MS2 run on LiBiO2 in R-3m (remark: doubtful: it includes the strain energy of another functional's geometry) finished: ΔHf = -1.4 eV per atom
PET-OMAD-S (machine-learned potential) run on InI in P63/mmc finished: ΔHf = -0.4 eV per atom [lab value: InI (Cmcm): formation enthalpy = -116.3 kJ/mol (298 K)]
DFT-PBE run on In2GaP3 in Imm2 finished: ΔHf = -0.3 eV per atom
DFT (r2SCAN) run on rock-salt AlSb in Fm-3m finished: ΔHf = 0.0 eV per atom [lab value: AlSb (zincblende, F-43m): formation enthalpy = -50.4 kJ/mol (298.15 K)]
MS2 run on ordered Na0.75Li0.25I in P-43m finished: ΔHf = -1.4 eV per atom
PBE+D3 run on In4B4As3Sb5 in Pmm2 finished: ΔHf = 0.3 eV per atom
MACE-MPA-0 (machine-learned potential) run on ordered Hf0.8Ti0.2C in Immm finished: ΔHf = -1.0 eV per atom
DFT-PBE run on HfSnTiN3 in P3m1 finished: ΔHf = -1.0 eV per atom
PET-OMat-S (machine-learned potential) run on AgInSi in I4mm (remark: doubtful: it includes the strain energy of another functional's geometry) finished: ΔHf = 0.3 eV per atom
DFT-PBE run on RbNb2O6 in Fd-3m (remark: doubtful: it includes the strain energy of another functional's geometry) finished: ΔHf = -2.5 eV per atom
DFT-PBE run on ZnMn2Se4 in Fd-3m finished: ΔHf = -0.5 eV per atom
revPBE run on ordered Zr0.5Ti0.5Ge in Pmmn (remark: doubtful: it includes the strain energy of another functional's geometry) finished: ΔHf = -0.5 eV per atom
DFT-PBE run on FeCo2Ni in P4mm finished: ΔHf = 0.0 eV per atom
revPBE run on Pt3PdGe2Si2 in Pm (remark: doubtful: it includes the strain energy of another functional's geometry) finished: ΔHf = -0.5 eV per atom
DFT-PBE run on Ag2NiSn in Fm-3m finished: ΔHf = 0.2 eV per atom
MACE-MPA-0+D3(BJ) (machine-learned potential) run on AsTaO4 in Cmmm, P-1 before relaxation finished: ΔHf = -2.2 eV per atom